First-principles data

Ca3Tl (1 1 1) [Fm-3m, #225], terminated by half a plane of Ca over Tl
functional: r2SCAN
work function: 2.7 eV

LaRh3 (10-11) [R-3m, #166], terminated by half a plane of La over Rh
functional: r2SCAN
work function: 2.9 eV

V7O13 (0 0 1) [P-1, #2], terminated by O over V2O, O and O
functional: r2SCAN
work function: 4.7 eV

Ca4Mg3Ag (1 0 0) [P4/mmm, #123], terminated by 4 Ca over Mg3Ag
functional: r2SCAN
work function: 2.9 eV

Nd2Pt2O7 [Fd-3m], (100) surface, ending in half a plane of Nd2Pt2 over O
functional: r2SCAN
work function: 3.6 eV

Y6Mg5Bi (0 1 1) [Immm, #71], terminated by Y over Mg, Y, Mg, Y and Mg
functional: r2SCAN
work function: 3.0 eV

TaNb2Ir (0 0 1) [P42/mmc, #131], terminated by half a plane of Ta over Nb2Ir
functional: r2SCAN
work function: 4.2 eV

Ti2Pt2GaSb (0 0 1) [I-42d, #122], terminated by Ti2GaSb over 2 Pt
functional: r2SCAN
work function: 3.8 eV